{"compound": "ligand-transfer intermediate in the gas-phase reaction WCl5 + AlI3 → WCl4I + AlClI2", "system": "doublet, with both the old and the new bonds", "method": "PBE0-D3(BJ)//ωB97X-D3(BJ)", "remark": "not checked against measurements; strong spin-orbit coupling is left out", "enthalpy at 298 K relative to the separated reactants [kJ/mol]": -106.9}
{"compound": "H-terminated Si(111) (initially one H per surface Si) with 0.9 H atoms per nm² replaced by Cl", "system": "recoil ejection of SiCl from the surface, center-of-mass impulse on SiCl along the outward normal, with its Si atom 2.09 Å below the highest atom and 3 Si-Si bonds to the substrate, cell area 1.15 nm², T = 0 K", "method": "r2SCAN molecular dynamics", "remark": "not checked against measurements", "outward kinetic energy left to the SiCl once it has escaped (estimated after a recoil of 9.622 eV) [eV]": 0.45}
{"compound": "bare a-InGaZnO4", "system": "C atom (in C2H5; bonded to 2 H and C, and to In of the surface) of reacted InEt3 (split into C4H10In (on O) and C2H5 (on In)), areal coverage of 0.86 per square nanometer", "method": "HSE06 ΔSCF on r2SCAN+rVV10 geometries", "remark": "its lab check passed, but had no case like this; one small patch, and a learned potential made the glass; other products may be lower", "core-level C 1s binding energy (from the vacuum level of the adsorbate-free surface, calibrated to one measured line) [eV]": 289.98}
{"compound": "m-HfO2", "system": "N(O)-V(O), ground-state configuration along the migration path", "method": "DFT-r2SCAN", "remark": "a rival form or path lies close; not checked against measurements", "lowest principal value of the elastic dipole (positive if it expands the crystal) (charge +1, Fermi level at the valence band top) [eV]": -3.0, "middle principal value of the elastic dipole (positive if it expands the crystal) (charge +1, Fermi level at the valence band top) [eV]": 2.2, "highest principal value of the elastic dipole (positive if it expands the crystal) (charge +1, Fermi level at the valence band top) [eV]": 3.6}
{"compound": "AlN glass", "system": "reaction Al-N + H2 → Al-H + H-N of one molecule with one Al-N bond, at one representative 1.97 Å Al–N bond, attacked Al coordinated by 4 N, leaving N by 4 Al at 89°, 107° and 112° to that bond", "method": "r2SCAN+rVV10", "remark": "a learned potential made the glass", "zero-point correction to the energy of the molecule beside the bond before it reacts (relative to the free gas and the empty glass) [eV]": 0.18}
{"compound": "gaseous BOBr⁻", "system": "doublet, anion of: bromooxoboron", "method": "ωB97X-D3(BJ)", "zero-point energy [eV]": 0.146}
{"compound": "Be/Hf co-substituted wurtzite GaN with cation-site fractions of 25% Be and 25% Hf", "system": "0 GPa, Ga24Be12Hf12N48 quasirandom supercell, single configuration", "method": "DFT-r2SCAN", "remark": "not checked against measurements", "lattice constant a [Å]": 3.232, "lattice constant c [Å]": 5.000}
{"compound": "amorphous SiO2 bearing 4.1 OH groups per square nanometer", "system": "C atom (in C5H9N2, which has no bond to the surface; bonded to H, C and N; one of 2 alike) of reacted 1,3-dimethylimidazol-2-ylidene (turned into C5H9N2 (with H from the slab, with no bond to the surface)), areal coverage of 0.69 per square nanometer", "method": "r2SCAN ΔSCF on r2SCAN+rVV10 geometries", "remark": "its lab check passed, but had no case like this; one small patch, and a learned potential made the glass; the surface is metastable, as it has a lower form; other products may be lower", "core-level C 1s binding energy (from the vacuum level of the adsorbate-free surface, calibrated to one measured line) [eV]": 292.13}
{"compound": "a Si vacancy with added H near the interface of SiO2 on Si(001) (model 3)", "system": "3.4 Å into the Si from interface 1", "method": "TASK", "remark": "one site in one model; one charge is only metastable; includes a wider rearrangement of the stack; the same calculation in HSE06 missed its lab check", "transition level above valence band of Si (-1/-2) [eV]": 1.47}
{"compound": "MgO", "space_group": "Fm-3m", "system": "Ag on Mg's site, charge -1, no free-carrier scattering, 1e20 defects/cm³", "method": "PBEsol (partly with r2SCAN force constants) + T-matrix and Boltzmann transport", "remark": "the same calculation in r2SCAN missed its lab check on dopants that give free carriers; the defect's scattering is probably a little low", "reduction of the lattice thermal conductivity at 300 K [%]": 26, "added thermal resistivity at 300 K [m K/kW]": 6.6}
{"compound": "beta-SiC", "system": "Ag(C)", "method": "DFT-r2SCAN", "Bader charge of the Ag atom (defect charge +3) [e]": -0.71, "Bader charge of the Ag atom (defect charge +2) [e]": -0.69, "Bader charge of the Ag atom (defect charge +1) [e]": -0.70}
{"compound": "reaction of MoF6 with HCl to form MoClF5 and HF in the gas phase", "method": "ωB97X-D3(BJ)", "reaction entropy at 298 K and 1 bar [J/(mol K)]": 12.1, "zero-point contribution to the reaction enthalpy [kJ/mol]": 3.6}
{"compound": "a-InGaZnO (In:Ga:Zn = 2:1:2)", "system": "Zn atom (bonded to 4 O; 3.30 Å from the defect) at an O vacancy (charge 0; the missing O was bonded to 1 In and 2 Ga; nearest metals Ga at 1.6 Å, Ga at 1.6 Å, In at 2.7 Å, Ga at 3.2 Å and Zn at 3.3 Å)", "method": "DFT-r2SCAN", "remark": "not checked against measurements; a learned potential made the glass; with the core hole its sign may differ", "initial-state Zn 1s binding-energy shift (relative to its element's mean in the defect-free film) [eV]": 0.62, "initial-state Zn 1s binding-energy shift (relative to the same atom without the defect) [eV]": 0.04}
{"compound": "(CH3)3CNH2 adsorbed on the Si-terminated (112) surface of tetragonal WSi2", "method": "r2SCAN+rVV10//rev-vdW-DF2", "remark": "the same calculation in rev-vdW-DF2 missed its lab check", "adsorption energy (negative if bound) [eV]": -1.57, "formation energy (against CH4(g), NH3(g) and H2(g)) [eV]": 1.36}
{"compound": "OH group replacing one Se atom in a suspended 1T-HfSe2 monolayer", "method": "DFT-HSE06", "remark": "a carrier spreads over the cell; such sites, shapes and spins missed their lab check", "net spin moment (charge 0) [μB]": 1}
{"compound": "first intermediate in the aqueous cleavage of the Ge-O bond of Ge(OH)2F-OGe(OH)3 (a cluster model of GeO2) by water", "system": "3 further explicit waters, in pure water, associative path; at this point: adduct", "method": "ωB97M-V/SMD//B3LYP-D4", "Ge-O Wiberg bond order (bond to the leaving group)": 0.72, "intrinsic atomic orbital charge on the central Ge [e]": 1.78, "intrinsic atomic orbital charge on the leaving O [e]": -0.94}
{"compound": "Ru(0001): cyclo[CCH2CH2CH(O)CHCH2CH2CH]* → cyclo[CCH(O)CH2CH2CCHCH2CH2]* + H*", "method": "harmonic transition-state theory on optB88-vdW//rev-vdW-DF2", "remark": "the same calculation in rev-vdW-DF2 missed its lab check on barriers", "log10 of the forward rate constant in s⁻¹ (200 °C)": 10.9, "log10 of the forward rate constant in s⁻¹ (300 °C)": 11.4, "log10 of the forward rate constant in s⁻¹ (400 °C)": 11.7, "log10 of the backward rate constant in s⁻¹ (300 °C, per site at unit coverages)": 8.6}
{"compound": "Ge–I pair (neutral atoms, isolated)", "system": "lowest state found, head-on (180° c.m. scattering), c.m. energies", "method": "scalar-relativistic r2SCAN", "remark": "not checked against measurements", "distance of closest approach (at 1 eV) [Å]": 1.927, "distance of closest approach (at 3 eV) [Å]": 1.847, "distance of closest approach (at 10 eV) [Å]": 1.675, "distance of closest approach (at 30 eV) [Å]": 1.444, "distance of closest approach (at 100 eV) [Å]": 1.151, "distance of closest approach (at 300 eV) [Å]": 0.904}
{"compound": "Ca–Re pair (neutral atoms, isolated)", "system": "CM-frame energies, classical scattering off the repulsive wall of the lowest electronic state found", "method": "scalar-relativistic PBE0", "remark": "not checked against measurements", "momentum-transfer cross section (at 100 eV) [Å²]": 4.15, "momentum-transfer cross section (at 300 eV) [Å²]": 2.64, "momentum-transfer cross section (at 1000 eV) [Å²]": 1.47, "momentum-transfer cross section (at 3000 eV) [Å²]": 0.771}
{"compound": "SiH2Br2(a) → SiHBr2(a) + H(a) step on the C49-TiSi2(021) slab terminated by Si (bulk cell with a < c < b)", "method": "r2SCAN+rVV10//rev-vdW-DF2", "remark": "the same calculation in rev-vdW-DF2 missed its lab check; DFT didn't follow the whole path", "activation barrier from the adsorbed reactant [eV]": 0.15, "energy of the transition state relative to the gas-phase reactant [eV]": -0.23}
{"compound": "Ga-Zn-O in the amorphous phase (Ga:Zn at. ratio 1:1)", "system": "O atom (bonded to 1 Ga and 3 Zn; 3.11 Å from the defect) at an O vacancy (charge 0; the missing O was bonded to 2 Ga and 1 Zn; nearest metals Ga at 1.4 Å, Zn at 1.8 Å, Ga at 2.1 Å, Ga at 3.3 Å and Zn at 3.3 Å)", "method": "DFT-r2SCAN", "remark": "such values missed their lab check; a learned potential made the glass", "quadrupole coupling C_Q of ¹⁷O [MHz]": -3.52, "field-gradient asymmetry η": 0.88}
{"compound": "alpha-Ga2O3", "system": "Co(i)", "method": "r2SCAN with HSE06 band edges", "remark": "a lower state may be missing; less sure for a partly filled d or f shell; the host's gap may be too narrow", "transition level above valence band (+2/+1) [eV]": 3.36, "transition level below conduction band (+2/+1) [eV]": 1.28}
{"compound": "monolayer GaS on a polar monolayer of α-In2Se3", "system": "2×2 on √3×√3 cells, rotated by 30°, the polar layer strained to fit, the polar layer's dipole away from GaS, which lies on its sixfold side", "method": "rev-vdW-DF2 with spin-orbit coupling", "remark": "not checked against measurements", "valence band maximum relative to the vacuum above (at 0.62 of the way from Γ to M in the supercell's folded zone) [eV]": -6.241, "share of the valence band maximum on layer 1 from the bottom [%]": 34, "share of the valence band maximum on layer 2 from the bottom [%]": 66, "conduction band minimum relative to the vacuum above (at Γ in the supercell's folded zone) [eV]": -5.716, "share of the conduction band minimum on layer 1 from the bottom [%]": 91, "share of the conduction band minimum on layer 2 from the bottom [%]": 9}
{"compound": "zinc-blende AlAs", "space_group": "F-43m", "system": "Sn on Al's site", "method": "r2SCAN with HSE06 band edges", "remark": "a further charge may be stable; this method missed its lab check", "highest stable charge [e]": 1, "lowest stable charge [e]": 0.00}